Computed values

WSeTe in P-6m2 (+1.5% biaxial (0001) strain at constant perpendicular cell length) was studied in PBE+D3(BJ), where its conduction-band effective mass equals 0.44 m0.
Within DFT-r2SCAN, Cs2NaBiI6 in Fm-3m (+1.5% biaxial (111) strain at constant perpendicular cell length) (remark: doubtful) is found to have a conduction-band effective mass of 0.36 m0.
ScInO3 in P63/mmc was studied in DFT (LDA), where its conduction-band effective mass equals 0.35 m0.
GeSi5 in Pmma (under 1.5 GPa) was studied in DFT-PBE (remark: doubtful), where its conduction-band effective mass equals 0.26 m0.
Within DFT-r2SCAN, GaAlP2 in R3m is found to have a conduction-band effective mass of 0.33 m0.
In experiments on unstrained InP (zincblende, F-43m), the electron mass is 0.08 m_e (298 K). zinc-blende InP ((001) in-plane biaxial strain of -1%) was studied in PBE+D4, where its conduction-band effective mass equals 0.05 m0.
Within DFT-PBE, Mn2PF in R-3m is found to have a conduction-band effective mass of 0.84 m0.
CaZn2P2 in P-3m1 ((0001) in-plane biaxial strain of +1%) was studied in DFT (LDA), where its conduction-band effective mass equals 0.31 m0.
AlN in F-43m (-2% biaxial strain in the (111) plane) was studied in PW91, where its conduction-band effective mass equals 0.37 m0.
Within DFT-PBEsol, Sr2HfSnO6 in Fm-3m is found to have a conduction-band effective mass of 0.34 m0.
Within DFT-PBEsol, LuScSi2O7 in C2 is found to have a conduction-band effective mass of 2.13 m0.
SrPbTi2O6 in P4/mmm (+2.4% biaxial (001) strain at constant perpendicular cell length) was studied in DFT-PBE (remark: doubtful), where its conduction-band effective mass equals 0.69 m0.